ZrNi₂Al₅ (space group I4/mmm, No. 139); HSE06 (remark: not checked against measurements); ρ₀λ product along a (constant mean free path approximation) 13.5 ×10⁻¹⁶ Ω m²; c-axis ρ₀λ figure of merit in the constant-mean-free-path approximation 30.8 ×10⁻¹⁶ Ω m²; product of bulk resistivity and electron mean free path, averaged over current directions, with constant mean free path 16.6 ×10⁻¹⁶ Ω m²
gas-phase dissociative ionization e⁻ + Nb(O)Me3 → Nb(O)Me2 + CH3⁺ + 2 e⁻; B2GP-PLYP-D3(BJ)//ωB97X-D3(BJ) (remark: not checked against measurements); thermochemical threshold at 0 K 12.87 eV
clean (110) surface of tungsten, N atom (bonded to 2 C, and to 2 W of the surface) of intact adsorbed imidazole, coverage = 0.88/nm2; r2SCAN ΔSCF on r2SCAN+rVV10 geometries (remark: not checked against measurements); core-level N 1s binding-energy shift (relative to N bonded to 2 C in gaseous imidazole, after adding the adsorbate-free surface's work function) -0.85 eV; initial-state part of the N 1s shift (relative to N bonded to 2 C in gaseous imidazole, after adding the adsorbate-free surface's work function) 2.82 eV; final-state (screening) part of the N 1s shift (relative to N bonded to 2 C in gaseous imidazole, after adding the adsorbate-free surface's work function) -3.67 eV
Au/1H-WS₂ free-standing monolayer with a four-S vacancy cluster made of two adjacent empty columns (one Au atom), adatom at its binding site; r2SCAN+rVV10; atoms-in-molecules (AIM) charge on Au -0.23 e; μ_Au (Hirshfeld) 0.03 μB; net spin magnetization 1 μB; minimum Au–W distance 2.71 Å
beta-Si₃N₄, vanadium-for-Si substitution; DD-RSH-CAM (remark: this method missed its lab check); most positive thermodynamically stable charge state 1 e; lowest thermodynamically stable charge state -2 e
theta-TaN (space group P6̄m2, No. 187); r2SCAN (remark: not checked against measurements); Fermi surface area (both spin channels included) 1.28 Å⁻²; ⟨vF⟩ 4.46 ×10⁵ m/s; g(EF), electronic density of states per atom at the Fermi level 0.0272 states/(eV atom)
a-Al₂O₃ (7.2 OH/nm²), reaction O-H* + MoCl5 → O-MoCl4* + HCl at a full inhibitor layer of methanesulfonic acid (bound by MeSO3H + OH* → CH3SO3* + H2O; 3.6 per nm²), 1.11 nm² periodic slab model; rev-vdW-DF2//r2SCAN+rVV10 (remark: not checked against measurements; a surface atom is drawn up, over an unknown barrier; one patch of a glass that a learned potential made; other bonds change too; the slab has a lower form); ΔEr for forming the adsorbed products from the non-interacting reactants 0.07 eV; reaction energy to the fully separated products, referenced to the separated reactants -0.59 eV
the 180° domain wall on (10-10) in wurtzite Al0.833Yb0.167N, the zigzag inversion boundary IDB*, one random arrangement of 216 sites; PBEsol on r2SCAN+rVV10 geometries (remark: not checked against measurements); wall energy 192 mJ/m²; mean areal energy barrier for flat-wall motion over one step 445 mJ/m²
single-atom Au adsorbate on free-standing puckered SnSe monolayer; dielectric-dependent range-separated hybrid r2SCAN (remark: such values missed their lab check); ε(-/+) − Ev 1.23 eV; Ec − ε(-/+) 0.96 eV; vacuum-referenced (+1/-1) charge transition level -3.85 eV
(111)A-oriented InP with a clean 2×2 surface, reaction Zn(C2H5)2(g) → ZnC2H5* + C2H5* (dissociative adsorption; ZnC2H5 goes to the P atom and C2H5 to the In atom) at two bonded surface atoms (bare In and bare P), 1.80 nm² simulation cell; r2SCAN+rVV10; d(Zn–P) at the TS (bond formed) 2.52 Å; d(C–In) at the TS (bond formed) 2.93 Å; TS bond length of the Zn–C bond that is cleaved 2.05 Å; lower bound on the imaginary frequency of the transition state 31 cm⁻¹
CH4 adsorbed on Si-terminated ZrSi2(021) (axes c < a < b); RPBE//rev-vdW-DF2 (remark: the same calculation in rev-vdW-DF2 missed its lab check); energy of adsorption (negative = exothermic) 0.05 eV
the aqueous cleavage of the Si-O bond of Si(OH)2-O in the ring Si(OH)2O(Si(OH)2O)2 (a cluster model of strained SiO2) by water (helped by H3PO4), 3 further explicit waters, etchant at 1 mol/L, an alternative to the lowest path found, direct path with no adduct; ωB97M-V/SMD//B3LYP-D4 (remark: this method missed its lab check); ΔG‡(25 °C, largest rise from reactants or any earlier minimum) 86.3 kJ/mol
isolated neutral F–In atom pair, lowest-energy state found, zero impact parameter, as a function of c.m. collision energy; scalar-relativistic PBE0 (remark: not checked against measurements); minimum internuclear distance at a collision energy of 1000 eV 0.4798 Å; minimum internuclear distance at a collision energy of 3000 eV 0.3126 Å
In-Zn-O in the amorphous phase (In:Zn at. ratio 1:3), O atom (bonded to 1 In and 3 Zn; 3.01 Å from the defect) at an O vacancy (charge 0; the missing O was bonded to 1 In and 3 Zn; nearest metals In at 1.7 Å, Zn at 1.8 Å, Zn at 1.9 Å, Zn at 2.3 Å and Zn at 3.4 Å); LAK on r2SCAN geometries (remark: such values missed their lab check; a learned potential made the glass); nuclear quadrupole coupling constant C_Q of ¹⁷O -2.14 MHz
the reaction Ir(acac)2* + H* → Ir(acac)* + Hacac* on Ir(211), Hacac: acetylacetone (enol), acac: acetylacetonate; r2SCAN+rVV10//rev-vdW-DF2 (remark: the same calculation in rev-vdW-DF2 missed its lab check; the path may rise further; a lower path, on which other bonds change too, may exist; the barrier may be far too high, as the path may not begin at the reactant's lowest pose; only an estimate, as no saddle converged); ΔE‡ from the separately adsorbed reactants 2.20 eV
adsorbed SiH₃SiH₂ on the Si termination of C49-TiSi₂(021) (indexed with a < c < b); RPBE//rev-vdW-DF2 (remark: the same calculation in rev-vdW-DF2 missed its lab check); energy of formation from SiH₄(g) and H₂(g) -0.12 eV
MgO, (B(Mg)–Hᵢ) defect complex, charge +2, Cs symmetry, local vibrational mode: the 2nd highest of 7, mainly a stretch of O-B; r2SCAN; fraction of the mode's kinetic energy localized on the defect's B atom 0.72; highest single-atom kinetic energy fraction of the mode among 3 O neighbors at 1.40 Å from the defect B atom 0.15; fraction of the mode's kinetic energy on an O atom 1.40 Å from the defect's B (2nd largest fraction among 3 such atoms) 0.03; fraction of the mode's kinetic energy localized on the defect's H atom 0.03; fraction of the mode's kinetic energy on an O atom 1.40 Å from the defect's B (3rd largest fraction among 3 such atoms) 0.03; angle between ⟨111⟩ and the displacement of the defect B atom 24 °
oxygen vacancy in 3:1:1 amorphous In-Ga-Zn oxide (In:Ga:Zn cation ratio), simulation cell of 168 atoms, sample ID 7; HSE06 (remark: a learned potential made the glass; not checked against measurements; the highest saddle's energy is only estimated; corrected for the glass's own relaxation); long-range migration barrier from the lowest-energy site, charge state +2 0.84 eV
parallel bilayer of CdI2-type PbCl2 on InSe midway between AbbA BcA and AbbA CaB stacking, stacking written from the bottom layer up, anion sites capitalized, lattice mismatch fully accommodated by strain; rev-vdW-DF2 (remark: not checked against measurements); potential step ΔV (upper minus lower vacuum) 50.9 mV
monoclinic HfO2 (space group P21/c), interstitial H, charge +1, atom: O with 1 H at 0.98 Å and 3 Hf at 2.18 to 2.28 Å, 1.0 Å from the defect; HSE06 ΔSCF on r2SCAN geometries (remark: such values missed their lab check; r2SCAN's shift here is over 25% off that measured for like bonds); ΔEB(O 1s) relative to the same site in the perfect lattice 2.58 eV; O 1s core-level binding energy shift relative to the average over O sites in the perfect crystal 2.32 eV
P at the coincidence interface of Rh(111) with Ta-terminated WC-type TaN(0001), one solute atom per 1.00 nm², matched at 16:13 surface cells, rotated by 13.9°, TaN strained by 1.5% and 1.5%; PBEsol (remark: the same calculation in r2SCAN missed its lab check; an idealized interface, with no sites tried inside the TaN; the conductor would break within itself first); change in ideal work of separation per segregant atom, Rice-Wang thermodynamic model, segregant on the Rh fracture surface (negative if embrittling) -1.04 eV
two-H O-vacancy complex in a-InGaZnO₄ cooled at 270×10¹² K s⁻¹; HSE06 (relaxed in HSE06) (remark: a learned potential made the glass; not checked against measurements; the RPA puts such levels lower in energy); spread (1σ) of the +2/0 defect transition level over sites 0.14 eV; SD of the (+2/0) CTL over sites, with any downhill hop taken in both charge states 0.13 eV
gas-phase reaction P(OMe)3 → PH(OMe)2 + HCHO; ωB97M(2)//PBE0-D3(BJ) (remark: not checked against measurements); one-step enthalpic barrier at 298 K 273.6 kJ/mol
nitrogen vacancy near the Si₂N₂O/Si(001) interface, 0.2 Å into the Si from interface 1, total charge +1, reaction: the N vacancy + H2 → 2 H on its cations; HISS + transition-state theory with a kT/h prefactor (remark: one path at one site in one model; not checked against measurements); base-10 logarithm of the zero-point-corrected forward rate in s⁻¹ at 125 °C -1.0; base-10 logarithm of the zero-point-corrected forward rate in s⁻¹ at 400 °C 4.9; zero-point-corrected log10 of the reverse reaction rate in s⁻¹ at 125 °C -21.5; zero-point-corrected log10 of the reverse reaction rate in s⁻¹ at 400 °C -7.2
one Co adatom on unsupported graphene with one missing C atom, under 4% biaxial tension; rev-vdW-DF2 on r2SCAN+rVV10 geometries (remark: not checked against measurements; leaving the opening costs more); cross-layer diffusion barrier starting at the landing site 1.40 eV
isolated neutral Pt–Hg atom pair, lowest-energy state found, with respect to the isolated atoms; scalar-relativistic LDA (remark: not checked against measurements; lacks spin-orbit coupling, which matters here); E_int at R = 1.2 Å 147.1 eV; E_int at R = 1.3 Å 94.57 eV; E_int at R = 1.4 Å 60.39 eV; E_int at R = 1.5 Å 38.13 eV; E_int at R = 1.6 Å 23.60 eV; E_int at R = 1.8 Å 7.905 eV
2×1-reconstructed clean Si(001), reaction C2H4(g) → C2H4* (addition to dangling bonds; one C atom bonds to each site) at neighbouring atoms of two dimers in one row (bare Ge and bare Ge), 2.36 nm² simulation cell; transition-state theory on HSE06-D3(BJ)//r2SCAN+rVV10 (remark: r2SCAN+rVV10 missed its lab check on barriers; a state with two lone dangling bonds may have a lower, spin-polarized form); log10 of the number of barrier crossings per second per free site from the gas at 1 Torr, 400 °C 4.4; log10 of the number of barrier crossings per second per free site from the gas at 1 Torr, 600 °C 3.9; log10 of the number of barrier crossings per second per free site from the gas at 1 Torr, 800 °C 3.6; log10 of the number of barrier crossings per second per free site from the gas at 1 Torr, 1000 °C 3.4; log10 of the rate constant in s⁻¹ from the adsorbed state at 400 °C 10.1; log10 of the rate constant in s⁻¹ from the adsorbed state at 600 °C 10.6
removal of one neutral bromine atom from SiBrI₂⁺ in vacuum to leave SiI₂⁺; ωB97M-V//ωB97X-D3(BJ) (remark: not checked against measurements); dissociation energy D_0 3.57 eV
sinoite (Si₂N₂O), C(N) defect, charge 0, spin 1/2, about C1 symmetry, nucleus: C with 3 Si at 1.80 to 1.81 Å, part of the defect and with the most spin; DD-PBE0 on HSE06 geometries; A_iso(¹³C) 60.1 MHz; ¹³C anisotropic hyperfine parameter b (A∥ = a + 2b) 67.4 MHz; spin density integrated over the atom's Voronoi cell 0.806 electrons
adsorbed cyclic C(CH₂CH₃)(SiH₃)CHCHCHCH on the NiSi(111) surface exposing both Ni and Si; rev-vdW-DF2 (remark: some starts fell apart, so it may be short-lived); adsorption-induced change in zero-point energy -0.01 eV; Bader charge on the adsorbate (net) -1.86 e; ΔWF on adsorption, 1.16 nm² per adsorbate -0.38 eV; top harmonic vibrational frequency of the adsorbed species 3013 cm⁻¹
Al₅Mo (space group R3̄c, No. 167); PBEsol + defect scattering theory (remark: not checked against measurements; this defect holds the excess only below a site fraction of about 8e-06 at 400 °C; may not be converged with the cell's size); residual resistivity per at.% of excess Mo, dilute limit, with Al vacancies on the 18e Al site 67.8 micro-ohm cm
a-Ga₂O₃, O atom (bonded to 3 Ga at 1.83 to 2.01 Å), quenched, defect-free, sample ID 2; r2SCAN with semicore states (remark: such values missed their lab check; a learned potential made the glass); nuclear quadrupole coupling constant C_Q of ¹⁷O 5.42 MHz